First-principles data

Formula	Case	Theory	Remark	Ligand uptake energy (negative = exothermic) [eV]
(110) ZnF2 with one additional ZnF2 unit	reaction Zn(CH3)* + F* + Al(CH3)3(g) → Zn(CH3)2* + AlF(CH3)2(g) at the added Zn atom (originally bonded to 5 F), A = 1.65 nm² per surface cell	RPBE//r2SCAN+rVV10	not checked against measurements; a state may be metastable	0.32
clean bixbyite In2O3(111)	reaction InCl3(CO)* + CO(g) → InCl3(CO)2* at a top In atom (originally bonded to 5 O), A = 1.78 nm² per surface cell	ωB97M-V//r2SCAN+rVV10	not checked against measurements; a state may be metastable	-0.18
clean bixbyite Y2O3(111)	reaction Y(tfac)* + Htfac(g) → Y(tfac)2* + H* (on O) (tfac = trifluoroacetylacetonate) at a top Y atom (originally bonded to 5 O), A = 1.94 nm² per surface cell	RPBE//r2SCAN+rVV10	not checked against measurements; a state may be metastable	-0.54
amorphous HfF4	reaction Hf(CH3)2* + F* + Al(CH3)3(g) → Hf(CH3)3* + AlF(CH3)2(g) at a top Hf atom (originally bonded to 6 F), 1.39 nm² cell	HSE06-D3(BJ)//r2SCAN+rVV10	not checked against measurements; one site of one small amorphous model	0.75
GaF3(01-12) at its fivefold site	reaction Ga(hfac)* + F* + Hhfac(g) → Ga(hfac)2* + HF(g) at a top Ga atom (originally bonded to 5 F), 2.01 nm² cell	r2SCAN+rVV10	not checked against measurements; a state may be metastable	0.64
fluorinated beta-Ga2O3(010), 11.6 F/nm²	reaction GaCl* + F* + HCl(g) → GaCl2* + HF(g) at a top Ga atom (originally bonded to 3 F and 2 O), A = 1.37 nm² per surface cell	rev-vdW-DF2//r2SCAN+rVV10	not checked against measurements; a state may be metastable; the surface is metastable, as it has a lower form	-0.05
(110)-oriented MgF2 surface	reaction Mg* + F* + Hhfac(g) → Mg(hfac)* + HF(g) at a top Mg atom (originally bonded to 5 F), A = 1.58 nm² per surface cell	r2SCAN+rVV10	not checked against measurements	-0.69
HfF4(100)	reaction HfI2* + F* + HI(g) → HfI3* + HF(g) at a top Hf atom (originally bonded to 6 F), 1.52 nm² cell	r2SCAN+rVV10	not checked against measurements; a state may be metastable	1.00
fluorinated α-phase Al2O3(0001) with 10.2 F per square nanometre	reaction Al* + F* + C2H6(g) → Al(C2H5)* + HF(g) at a top Al atom (originally bonded to 3 F and 3 O), surface: rebuilt, cell area: 1.37 nm²	rev-vdW-DF2//r2SCAN+rVV10	not checked against measurements; a state may be metastable; the starting site has a lower form; the surface has many rebuilt forms, and lower ones may exist	1.76
α-AlF3(01-12) decorated with a single added AlF3 unit	reaction Al(HCOO)2* + F* + HCOOH(g) → Al(HCOO)3* + HF(g) at the added Al atom (originally bonded to 5 F), A = 1.92 nm² per surface cell	r2SCAN+rVV10	not checked against measurements; a state may be metastable	0.32
amorphous SiO2 with 1.4 free OH per nm²	reaction Si* + CH3SH(g) → Si(SCH3)* + H* (on O) at a top Si atom (originally bonded to 4 O), A = 1.45 nm² per surface cell	HSE06-D3(BJ)//r2SCAN+rVV10	not checked against measurements; one patch of a glass that a learned potential made; the site is in a strained three-membered ring; the surface is metastable, as it has a lower form	-1.28
chlorinated monoclinic HfO2(-111), with 9.2 Cl per nm²	reaction Hf* + PEt3(g) → Hf(PEt3)* at a top Hf atom (originally bonded to 4 O and 3 Cl), 1.31 nm² cell	rev-vdW-DF2//r2SCAN+rVV10	not checked against measurements; a state may be metastable; includes the strain of a crowded layer; may include a rearrangement of the surface	-1.71
β-ZrF4(-111)	reaction Zr* + F* + HBr(g) → ZrBr* + HF(g) at a top Zr atom (originally bonded to 6 F), 1.80 nm² cell	RPBE//r2SCAN+rVV10	not checked against measurements	0.37
bare MgO(100)	reaction Mg(Me2amd)* + H(Me2amd)(g) → Mg(Me2amd)2* + H* (on O) (Me2amd = N,N'-dimethylacetamidinate) at a top Mg atom (originally bonded to 5 O), 1.41 nm² cell	ωB97M-V//r2SCAN+rVV10	not checked against measurements; a state may be metastable	-0.34
β-Si3N4(0001) (θ_F = 6.0 nm⁻², θ_NH = 6.0 nm⁻²)	reaction Si* + F* + Sn(acac)2(g) → Si(acac)* + SnF(acac)(g) at a top Si atom (originally bonded to 3 N and 1 F), A = 1.50 nm² per surface cell	ωB97M-V//r2SCAN+rVV10	not checked against measurements	0.26
fluorinated w-ZnO(10-10) (11.9 F/nm²)	reaction Zn* + F* + CF3COOH(g) → Zn(CF3COO)* + HF(g) at a top Zn atom (originally bonded to 4 F and 1 O), A = 1.34 nm² per surface cell	RPBE//r2SCAN+rVV10	not checked against measurements; the surface is metastable, as it has a lower form	0.62
(100) facet of δ-ZnCl2	reaction Zn* + N2H4(g) → Zn(N2H4)* at a top Zn atom (originally bonded to 4 Cl), A = 1.82 nm² per surface cell	ωB97M-V//r2SCAN+rVV10	not checked against measurements	-0.87
amorphous AlOF (a-AlOF)	reaction Al* + TMEDA(g) → Al(TMEDA)* (TMEDA = tetramethylethylenediamine) at a top Al atom (originally bonded to 4 F and 2 O), surface: rebuilt, cell area: 1.39 nm²	RPBE//r2SCAN+rVV10	not checked against measurements; a state may be metastable; one site of one small amorphous model	0.57
(0001)-oriented LaF3 surface	reaction La* + F* + HCl(g) → LaCl* + HF(g) at a top La atom (originally bonded to 9 F), A = 1.33 nm² per surface cell	ωB97M-V//r2SCAN+rVV10	not checked against measurements	-0.22
(111)-oriented SrF2 surface	reaction SrH* + F* + SiH4(g) → SrH2* + SiH3F(g) at a top Sr atom (originally bonded to 7 F), A = 1.29 nm² per surface cell	HSE06-D3(BJ)//r2SCAN+rVV10	not checked against measurements	1.32
(001)-oriented SnF4 surface	reaction Sn(CH3)3* + F* + CH4(g) → Sn(CH3)4* + HF(g) at a top Sn atom (originally bonded to 6 F), A = 1.65 nm² per surface cell	ωB97M-V//r2SCAN+rVV10	not checked against measurements; a state is an ion pair, not a neutral adsorbed molecule; a state may be metastable	1.26
pristine hexagonal La2O3(0001)	reaction La(acac)* + Hacac(g) → La(acac)2* + H* (on O) at a top La atom (originally bonded to 6 O), A = 1.20 nm² per surface cell	HSE06-D3(BJ)//r2SCAN+rVV10	not checked against measurements; crowded by its periodic images	-2.35
(01-12)-oriented InF3 surface	reaction In* + F* + Ga(NMe2)3(g) → In(NMe2)* + GaF(NMe2)2(g) at a top In atom (originally bonded to 6 F), A = 1.17 nm² per surface cell	RPBE//r2SCAN+rVV10	not checked against measurements	-0.10
PbF2 (β polymorph), (111) surface	reaction Pb* + F* + Al(CH3)3(g) → Pb(CH3)* + AlF(CH3)2(g) at a top Pb atom (originally bonded to 7 F), A = 1.35 nm² per surface cell	RPBE//r2SCAN+rVV10	not checked against measurements	1.99